lead tin zirconium oxide (PbSnZr2O6) in #123; DFT (PBEsol) (remark: doubtful); me*: 0.25 m0